Calculated properties

Within r2SCAN+D3(BJ), PtSnTe3S (space group P3m1) (-0.5% uniaxial strain along [11-20]) is found to have a length of lattice vector a of 4.005 angstrom, a cell parameter along the c axis of 11.38 angstrom, a D_calc of 7.686 g/cm³, an avg. NN distance rNN of 2.725 angstrom, a shortest S–neighbor distance in the first coordination shell of 2.699 angstrom and a longest S bond length in the first coordination shell of 2.705 angstrom.